DFT results

[r²SCAN+rVV10] ZnBe2S3 (Fdd2, #43), (100) face: VBM depth below vacuum = 6.62 eV
[DFT (r2SCAN)] Y3AlO6 (R-3), (21-31) surface: VBM depth below vacuum = 5.41 eV
[DFT (r2SCAN)] Ag2MgSiTe4 (I-42m, #121), (001) face: VBM depth below vacuum = 5.14 eV
[DFT (r2SCAN)] β-Si3N4, (11-20) face: VBM depth below vacuum = 5.22 eV
[r²SCAN+rVV10] TlScMo2O8 (P-3m1, #164), (0001) face: VBM depth below vacuum = 7.54 eV
[DFT (r2SCAN)] Ba2In2O5 (Ima2, #46), (010) face: VBM depth below vacuum = 5.41 eV
[DFT (r2SCAN)] CuPdF4 (P2_1/c, #14), (001) face: VBM depth below vacuum = 6.87 eV
[DFT (r2SCAN)] KAgHfTe3 (P2_1/m, #11), (10-1) face: VBM depth below vacuum = 2.92 eV
[DFT (r2SCAN)] Sr3Ta2O8 (I4_1/a, #88), (101) face: VBM depth below vacuum = 6.00 eV
[DFT (r2SCAN)] Li2Ge2O5 (Ccc2, #37), (010) face: VBM depth below vacuum = 6.71 eV
[DFT (r2SCAN)] MgCd3S4 (Pmn2_1, #31), (010) face: VBM depth below vacuum = 6.44 eV
[r²SCAN+rVV10] In2S3 (R-3m), (0001) surface: VBM depth below vacuum = 7.11 eV
[r²SCAN+rVV10] Mg4Te3S (R3m, #160), (11-20) face: VBM depth below vacuum = 5.98 eV
[r²SCAN+rVV10] PbY2Te4 (C2/m, #12), (100) face: VBM depth below vacuum = 4.68 eV
[DFT (r2SCAN)] MgCdSe2 (Pna2_1, #33), (110) face: VBM depth below vacuum = 6.38 eV
[DFT (r2SCAN)] cubic Y2O3 (Ia-3), (111) surface: VBM depth below vacuum = 5.65 eV
[r²SCAN+rVV10] Ba2S3 (I4_1md, #109), (100) face: VBM depth below vacuum = 4.23 eV
[r²SCAN+rVV10] K2PtSe2 (Immm, #71), (011) face: VBM depth below vacuum = 3.37 eV
[r²SCAN+rVV10] Ga2Si2O7 (C2/c), (11-1) surface: VBM depth below vacuum = 8.35 eV
[DFT (r2SCAN)] Th2N2Te (I4/mmm), (001) surface: VBM depth below vacuum = 5.96 eV
[DFT (r2SCAN)] GaAsO4 (C222_1, #20), (011) face: VBM depth below vacuum = 8.25 eV
[r²SCAN+rVV10] NaPH2 (C2/c, #15), (010) face: VBM depth below vacuum = 4.45 eV
[DFT (r2SCAN)] Ba3TiO5 (I4/mcm, #140), (100) face: VBM depth below vacuum = 2.60 eV
[r²SCAN+rVV10] Na2CdSnS4 (I-4, #82), (100) face: VBM depth below vacuum = 6.30 eV